We ran r²SCAN on potassium perrhenate (KReO4) (I-42m) and found that its net spin moment is 0.00 μ_B/atom.

When Li2AgAlP2 (P-4m2) is calculated with r²SCAN, the net spin moment is 0.00 μ_B/atom.